Hf₄Mg₂CN [#164] (at the lattice parameters of Mg₂Ti₄CN) was studied in hybrid DFT (HSE06), where its density of states within about 0.2 eV of the Fermi level equals 0.422 states/eV per atom. Within HSE12, CaScCu2Si2 [P-3m1] (on the lattice of CaScCu2Ga2) is found to have a density of states within about 0.2 eV of the Fermi level of 0.225 states/eV per atom. Within r2SCAN-L, RuSi [#63] is found to have a density of states within about 0.2 eV of the Fermi level of 0.772 states/eV per atom and a mean Fermi velocity of 4.201 10⁵ m/s. Within hybrid DFT (HSE06), Ni₃Al₂As [#166] (at the lattice parameters of Mg₂Ni₃As) (remark: doubtful: the average over energy may be far from the value at the Fermi level itself, and can even change the other way) is found to have a density of states within about 0.2 eV of the Fermi level of 0.293 states/eV per atom. SnGaAu [#216] (at the lattice parameters of NiGaSn) was studied in DFT (PBEsol), where its density of states within about 0.2 eV of the Fermi level equals 0.250 states/eV per atom, its mean Fermi velocity equals 10.88 10⁵ m/s, its Drude plasma energy (mean over directions) equals 6.962 eV and its resistivity times mean free path, ρλ (mean over directions) equals 12.13 10⁻¹⁶ Ω m². Within hybrid DFT (HSE06), TaNbP2 [Pmm2] (+1.5% biaxial strain in the (010) plane, other dimensions held) is found to have a density of states within about 0.2 eV of the Fermi level of 0.078 states/eV per atom, an energy relative to the unstrained cell of 10.12 meV/atom and a mean in-plane stress, positive in tension of 6.690 GPa. Zr₂CuAs₃ [#115] was studied in DFT (r2SCAN), where its density of states within about 0.2 eV of the Fermi level equals 0.335 states/eV per atom. Within vdW-DF3-opt1, Ga₂ZnCa [#63] is found to have a density of states within about 0.2 eV of the Fermi level of 0.367 states/eV per atom. WZr₂Ge₂Si₄ [#21] was studied in hybrid DFT (HSE06), where its density of states within about 0.2 eV of the Fermi level equals 0.203 states/eV per atom. Nb₂Ti₂CN₃ [#38] was studied in optB88-vdW, where its density of states within about 0.2 eV of the Fermi level equals 0.727 states/eV per atom. AuNi₅ [#123] was studied in DFT-LDA, where its density of states within about 0.2 eV of the Fermi level equals 1.670 states/eV per atom, its spin polarisation near the Fermi level equals -75.64 % and its largest spin moment on one atom equals 0.601 μB. Within DFT-LDA, CuPdMg₄ [#97] (remark: doubtful) is found to have a density of states within about 0.2 eV of the Fermi level of 0.452 states/eV per atom.